DFT results

Task: estimate the DFT-r2SCAN result for Hf3Pd4Al in P4/mmm.
Answer: average volume per atom 17.1 Å³/atom

Task: estimate the DFT-r2SCAN result for Pr2BiO2 in I4/mmm.
Answer: number of 5d electrons per praseodymium atom in filled states 1.4, occupied Pr 5d band centre relative to E_F -4.00 eV, number of 6s electrons per bismuth atom in filled states 1.8, occupied Bi 6s band centre relative to E_F -10.36 eV, number of 6p electrons per bismuth atom in filled states 3.8 and occupied Bi 6p band centre relative to E_F -1.66 eV

Q: What does DFT-r2SCAN give for Gd2InGe2 in P4/mbm?
A: The plasma frequency is 3.04 eV, the RMS Fermi velocity is 4.09 ×10⁵ m/s, the product of electrical resistivity ρ and carrier mean free path λ is 23.0 ×10⁻¹⁶ Ω m², the smallest intraband plasma frequency is 3.03 eV, the maximum plasma frequency is 3.06 eV and the ρλ product along the best axis is 21.6 ×10⁻¹⁶ Ω m².

Task: estimate the DFT-r2SCAN result for Sc8RuAg2 in C2/m (remark: metallic, and in good metals electrons carry most of the heat).
Answer: Pugh's ratio B/G 2.16, longitudinal sound velocity v_L 5.16 km s⁻¹, transverse acoustic velocity 2.76 km s⁻¹, mean sound speed 3.08 km s⁻¹, characteristic Debye temperature Θ 330 K and minimum phonon thermal conductivity 0.77 W/(m K)

Q: What does DFT-r2SCAN give for CuGaSe2 in P3m1?
A: The rigidity modulus is 25.0 GPa, the Young's modulus (Y) is 66.5 GPa, the Poisson's ratio is 0.33, the volumetric mass density is 5.47 g/cm3, the K is 63.9 GPa and the universal elastic anisotropy index is 0.53.
Experiment gives CuGaSe2 (chalcopyrite, I-42d) a density of 5.57 g/cm³ (X-ray density, X-ray diffraction) and a bulk modulus of 71 GPa.

Q: What does DFT-HSE06 give for CeRhSi in Pnma?
A: The calculated E_g^dir is 0.36 eV.

Q: What does DFT-HSE06 give for RbPdPS4 in I4/mcm?
A: The calculated E_g^dir is 2.75 eV and the calculated band gap including spin-orbit coupling is 2.59 eV.

Task: estimate the DFT-r2SCAN result for LaYSc2 in Amm2.
Answer: partial DOS of La 5d states at E_F per eV and La atom 0.77, partial DOS of La 4f states at E_F per eV and La atom 0.13, partial DOS of Y 4d states at E_F per eV and Y atom 0.84 and partial DOS of Sc 3d states at E_F per eV and Sc atom 0.86